Computed values

crystal, symmetry, case, method, remark, result, experimental value
hexagonal Al₃Zr₅N, P6₃/mcm, "aluminum-site gallium (GaAl), 1 in 12", r²SCAN, -, density of states within about 0.4 eV of the Fermi level 0.646 states/eV per atom, -
triclinic Au₃GeSb(010) surface, P1̄, 6.2 Å film, HSE, -, computed band gap 0.00 eV, -
Zr5SnGe2, Fmmm, -, DFT-LDA, -, density of states within about 0.4 eV of the Fermi level 0.992 states/eV per atom, -
monoclinic GaTe, C2/m, "Ni substituting for Ga (site 1 of 3), 1 in 18", DFT-LDA, "doubtful: the moment doesn't fit the electron count, so bands are partly filled on this k-mesh", computed widest gap near the Fermi level 0.264 eV; computed gap between filled and empty levels 0.000 eV, "undoped GaTe (layered, C2/m): band gap 1.8 eV (0 K)"
monoclinic Ti₂HfMg₃N₆, C2/m, "neutral nitrogen self-interstitial (Nᵢ), 48-atom cell, from the pure elements", r²SCAN, -, formation energy 3.73 eV, -
Mo₂Se₃Te, -, isolated sheet, GGA-PBEsol, doubtful, ionization potential 5.43 eV, -
orthorhombic NiTaSi(100) surface, Pnma, 6.2 Å film, GGA-PBEsol, -, work function 4.88 eV, -
Hf2Ta2C3N, Pmmm, "neutral C interstitial, 32-atom cell", r²SCAN, -, largest shift of a host atom 0.757 Å, -
hexagonal WNb₄C₂N₃, P6̄m2, "neutral tungsten vacancy (VW), 40-atom cell", r2SCAN+SOC, -, density of states within about 0.4 eV of the Fermi level 0.439 states/eV per atom, -
monoclinic W₂N₃, Cm, "neutral nitrogen vacancy (VN) (site 2 of 4), 30-atom cell, W-rich", GGA-PBEsol, -, formation energy 1.74 eV, -
HfSnS4, C2/m, "neutral S interstitial, 36-atom cell, from the pure elements", optB88-vdW, doubtful: it includes the strain energy of another functional's geometry, formation energy 0.82 eV, -
Mg3PtPd, Cmcm, -, GGA-PBEsol, without LO-TO splitting, highest zone-center phonon frequency 314 cm⁻¹, -